Computed values

| Crystal | Functional | Remark | Result |
|---|---|---|---|
| Al(CH$_2$CHCH$_2$)(N(CH$_3$)$_2$)2 adsorbed on Al-terminated Ni$_2$Al$_3$(10$\bar{1}$1) | rev-vdW-DF2 | - | zero-point energy change on adsorption 0.02 eV; net Bader charge on the adsorbate -2.09 e; work function change on adsorption (one adsorbate per 1.93 nm²) -0.43 eV; highest harmonic wavenumber of the adsorbate 3035 cm-1 |
| SiH$_2$F$_2$ adsorbed on the Si/Ti-terminated Ti$_5$Si$_3$(0001) surface | rev-vdW-DF2 | the program warned about an electronic state | zero-point energy change on adsorption 0 eV; net Bader charge on the adsorbate -1.04 e; work function change on adsorption (one adsorbate per 1.44 nm²) 0.46 eV; highest harmonic wavenumber of the adsorbate 1449 cm-1 |
| SiF3CH3 adsorbed on Si-terminated ZrSi2(021) (axes c < a < b) | rev-vdW-DF2 | - | zero-point energy change on adsorption 0.01 eV; net Bader charge on the adsorbate -0.07 e; work function change on adsorption (one adsorbate per 0.92 nm²) -0.01 eV; highest harmonic wavenumber of the adsorbate 3037 cm-1 |
| HN(CH$_3$)$_2$ adsorbate on a Sc/Si-terminated ScSi(010) slab (bulk axes c < a < b) | rev-vdW-DF2 | - | zero-point energy change on adsorption 0.05 eV; net Bader charge on the adsorbate -0.09 e; work function change on adsorption (one adsorbate per 1.16 nm²) -0.45 eV; highest harmonic wavenumber of the adsorbate 3273 cm-1 |
| cyclo-CH$_2$CH$_2$CH$_2$CH$_2$CH$_2$CH$_2$CHCH adsorbed on Rh(100) | rev-vdW-DF2 | - | zero-point energy change on adsorption -0.07 eV; net Bader charge on the adsorbate -0.10 e; work function change on adsorption (one adsorbate per 1.16 nm²) -0.87 eV; highest harmonic wavenumber of the adsorbate 2973 cm-1 |